compound; symmetry; functional; remark; enthalpy of mixing ΔH_mix from the P4/mmm end members Ba₂CuAuO₄ and Ba₂AgAuO₄ [meV/atom]
AgAu₂Ba₄CuO₈; I4/mmm; DFT-LDA; doubtful: it includes the strain energy of another functional's geometry; -6.090